Simulation summary

| Crystal | System | Method | Remark | ⟨ICOHP⟩ of intact Pt–Pt back bonds, before modification, surface Pt sites taking up 1 added I [eV] | Post-modification mean ICOHP of surviving Pt-Pt back bonds at surface Pt bonded to 1 added I [eV] |
|---|---|---|---|---|---|
| initially unpassivated platinum (111) surface with iodine adsorbed to an areal density of 7.5 atoms/nm² | 0.80 nm² cell | r²SCAN+rVV10 | a rebuilt layer, which a real surface needn't reach; from a provisional projection; r2SCAN+rVV10's magnetism here may be an artefact | -1.08 | -1.08 |